When the Ba24IrSb7(BO3)8 (11-22) surface [P-3m1] is calculated with r2SCAN, the specific surface energy is 0.66 J/m2.

When BaZnSe2 [Pnma] is calculated with r2SCAN+rVV10, the bulk modulus B is 47 GPa.

When Mg2CdS3 [P-3m1] is calculated with HSE06, the calculated minimum direct band gap is 3.02 eV.

When the Mo2ZnSi2 (201) surface [P4/mbm] is calculated with r2SCAN, the work function Φ is 4.74 eV.

We ran r2SCAN+rVV10 on the TlErZnS3 (11-20) surface [R3m] (remark: 4f levels left out) and found that its electron affinity χ from a semilocal functional is 3.23 eV and its semilocal ionization energy is 4.91 eV.

When the olivine-type Ca2GeS4 (100) surface is calculated with r2SCAN, the specific surface energy is 0.58 J/m2.

We ran r2SCAN+rVV10 on LiBaSb [P63/mmc] and found that its calculated band gap is 1.04 eV.

We ran r2SCAN+rVV10 on Cs2HgSnSe4 [P42/mcm] and found that its formation energy per atom is -0.88 eV atom⁻¹.

We ran a search for hops corrected in HSE06 (with a learned potential, which alone relaxed some or all structures) on Sr2MgCl6 [P-3] (ion: Mg, by: vacancy, directions: 1) and found that its HSE06 migration energy for vacancy-mediated Mg diffusion along the most favorable pathway is 0.63 eV.

We ran r2SCAN+rVV10 on a neutral vacancy on the Zn sublattice (V(Zn)) in Li16Zn8Al16Se37S2 [P1] (Zn-rich) and found that its formation enthalpy is 0.17 eV.

We ran r2SCAN on the PbSm2ZrO7 (010) surface [P2/c] (remark: 4f levels left out) and found that its valence band maximum below the vacuum level is 6.05 eV.

When LaPt4In [F-43m] is calculated with r2SCAN, the bulk modulus B is 162 GPa.